DFT results

Q: What does DFT-PBEsol give for Au (-1% biaxial strain in the (001) plane)?
A: The DOS near EF (about ±0.2 eV) is 0.284 states/eV per atom, the mean carrier speed at the Fermi energy is 13.38 10⁵ m/s, the unscreened plasma energy averaged over polarisation directions is 8.926 eV, the bare in-plane plasma frequency ωp,ab is 8.913 eV, the ħω_p,c is 8.953 eV and the ⟨ρλ⟩ (orientational average) is 8.368 10⁻¹⁶ Ω m².
In the lab, unstrained Au (Fm-3m) shows a plasma energy of 9 eV (Drude, interband term separate), a plasma energy of 8.6 eV (Drude model) and a plasma energy of 9.03 eV.